DFT results

When the gas-phase reaction BF2(OH) → BF2 + OH is calculated with a collision-limit estimate on ωB97M-V//PBE0-D3(BJ) (remark: not checked against measurements), the log10 of the upper-bound first-order rate constant (s⁻¹) in the high-pressure limit at 200 °C is -51.5, the log10 of the upper-bound first-order rate constant (s⁻¹) in the high-pressure limit at 300 °C is -39.4 and the log10 of the upper-bound first-order rate constant (s⁻¹) in the high-pressure limit at 400 °C is -30.8. When the reactant complex of the gas-phase protolysis Zn(C2H5)2 + HN(CH3)2 → Zn(N(CH3)2)(C2H5) + C2H6 (singlet) is calculated with PBE0-D3(BJ)//ωB97X-D3(BJ) (remark: not checked against measurements), the enthalpy minus the summed enthalpies of the isolated reactants, all at 298 K is -45.2 kJ mol⁻¹.